crystal  symmetry  functional  result
FrKSb3  Fmmm  r2SCAN+rVV10  average Bader volume of Fr 47.7 Å³; average Bader volume of K 23.8 Å³; average Bader volume of Sb 49.0 Å³
BaRhZn2  R-3m, rhombohedral  r2SCAN meta-GGA  Ba 5d partial density of states at the Fermi level per eV per Ba atom 0.60; Rh 4d partial density of states at the Fermi level per eV per Rh atom 0.48; Zn 3d partial density of states at the Fermi level per eV per Zn atom 0.013
Ag2MgF4  Cmmm, orthorhombic  r2SCAN meta-GGA  bulk elastic modulus 58 GPa
Sr2Ag4Zn3Ga  P-4m2, tetragonal  r2SCAN meta-GGA  abs(C_Q) for Ga 7.87 MHz; max. NQR freq. (Ga) 3.93 MHz
ZrTaNb4  C2/m, monoclinic  r2SCAN meta-GGA  formation enthalpy 0.1 eV per atom
K2MgZn2Se4  C2/m, monoclinic  r2SCAN + SOC  valence-band spin splitting Δ_v 0.00 meV; k-linear spin-splitting coefficient of the valence band 0.00 eV Å; conduction band spin-splitting energy 0.00 meV; SOC-induced spin-splitting parameter α (conduction band) 0.00 eV Å
Ti5Mn4Au  P4/mmm, tetragonal  r2SCAN meta-GGA  Ti 3d partial density of states at the Fermi level per eV per Ti atom 0.58; Mn 3d partial density of states at the Fermi level per eV per Mn atom 0.65; Au 5d partial density of states at the Fermi level per eV per Au atom 0.16
La4Co2Ni  I-42d, tetragonal  r2SCAN meta-GGA  principal EFG component V_zz at the La site -6.14 ×10²¹ V/m²; quadrupole asymmetry parameter for lanthanum 0.84; abs(C_Q) for La 30.6 MHz; max. NQR freq. (La) 6.06 MHz; principal EFG component V_zz at the Co site -8.02 ×10²¹ V/m²; quadrupole asymmetry parameter for cobalt 0.42
CaRhIr  Imma  r2SCAN meta-GGA  intraband plasma frequency 4.21 eV; root mean square (RMS) electron velocity on the Fermi surface 3.85 ×10⁵ m/s; ρ·λ 12.5 ×10⁻¹⁶ Ω m²; lowest plasma frequency ω_p 3.85 eV; max. plasma freq. 4.74 eV; product of resistivity and electron mean free path along the most favourable axis 9.81 ×10⁻¹⁶ Ω m²
tungsten ditelluride (WTe2)  R3m, rhombohedral  r2SCAN+rVV10 shifted to the HSE06 gap  theoretical absorption onset relative to the band gap 0.08 eV; threshold energy for direct absorption of 10 per micrometer 1.49 eV; optical absorption coefficient for vertical transitions at a wavelength of 589 nm 22 per μm; maximum theoretical PV efficiency for a 0.5-micrometer-thick absorber (direct absorption only) 30.2 %
Y4AuC2Sb  P-6m2, hexagonal  r2SCAN meta-GGA  DOS-weighted average of E − E_F over occupied Sb 5s states -9.28 eV; Sb 5p electron count per atom (filled states) 3.6; DOS-weighted average of E − E_F over occupied Sb 5p states -2.56 eV
YPt7Si2  I4/mmm, tetragonal  r2SCAN meta-GGA  bulk elastic modulus 209 GPa
PtZn2Ga  C2/m, monoclinic  r2SCAN meta-GGA  mean ε2 over 800–2500 nm (interband only, no Drude term) 22
Ti3MnCo4  R-3m, rhombohedral  r2SCAN meta-GGA  local magnetic moment on Mn 3.52 Bohr magnetons
Nb3WSe8  Cm, monoclinic  r2SCAN+rVV10  formation enthalpy -0.9 eV per atom
Ba3Pt4Zn4  I-43m, cubic  r2SCAN meta-GGA  average partial charge on barium by Bader partitioning 1.29 e; average partial charge on platinum by Bader partitioning -1.25 e; average partial charge on zinc by Bader partitioning 0.28 e